Computed values

Cd₂C [Fm3̄m] | r2SCAN+D4 | density of states within about 0.4 eV of the Fermi level: 0.109 states/eV per atom
MgHf₂Zn [P4mm] | HSEsol+SOC | calculated band gap: 0.00 eV
Mn2RhB2 [Cmmm] | optB88-vdW | magnetic moment: 1.10 μB/atom
Ti3Mo3Ge2Si [P-62m] | DFT-r2SCAN | density of states within about 0.4 eV of the Fermi level: 0.727 states/eV per atom
BaGa3In [I4mm] | DFT (LDA) | volume: 23.1 Å³/atom
ScAl3O6 [P-6m2], on the lattice of ScGa3O6 | DFT-r2SCAN | calculated band gap: 2.99 eV
Hf₂IrSi₂ [Immm] | DFT-PBEsol | lowest optical phonon at the zone centre (negative if imaginary): 116.8 cm⁻¹
Ta2W2S7Se [P3m1] | r2SCAN+D3(BJ) | density of states within about 0.4 eV of the Fermi level: 0.326 states/eV per atom
Mg₃TaN₃ [Cmcm], -1% biaxial strain in the (100) plane | DFT-r2SCAN | lowest optical phonon at the zone centre (negative if imaginary): 32.16 cm⁻¹
AuNi₂Si [I4/mcm] | optB86b-vdW | volume: 12.9 Å³/atom
1T-platinum diselenide, +2.25% shear strain between [11-20] and [0001] | optB88-vdW | lowest optical phonon at the zone centre (negative if imaginary): 161.2 cm⁻¹
Zr₂Fe₂Al [Immm], +3% uniaxial strain along [100] | SevenNet-l3i5 (machine-learned potential) | energy relative to the unstrained cell: 5.151 meV/atom | uniaxial stress, positive in tension: 3.554 GPa
SrMg₄S₃O₂ [Cm] | DFT-PBEsol | calculated band gap: 2.14 eV
MgZn₃Ge₄As₈ [P1] | HISS | calculated band gap: 1.50 eV
Y₂GaCu₃O₆ [C2/m] | AM05 (remark: doubtful) | hole mass (harmonic mean over directions): 2.559 m_e
KAg₂ [Imma] | SOGGA | density of states within about 0.2 eV of the Fermi level: 0.335 states/eV per atom